Simulation summary

clean Ge(100)-p(2×2) (buckled dimers) + 6.3 HCl/nm², recoil ejection of GeHCl2 from the surface, GeHCl2 recoiling as a unit along the outward normal, bound to the surface by 1 Ge–Ge bond, its Ge initially 1.80 Å below the uppermost atom, 1.28 nm² supercell at 0 K / r2SCAN molecular dynamics (remark: not checked against measurements) / outward kinetic energy left to the GeHCl2 once it has escaped (estimated after a recoil of 3.146 eV): 0.02 eV / outward kinetic energy left to the GeHCl2 once it has escaped (estimated after a recoil of 3.319 eV): 0.19 eV / outward kinetic energy left to the GeHCl2 once it has escaped (estimated after a recoil of 3.535 eV): 0.42 eV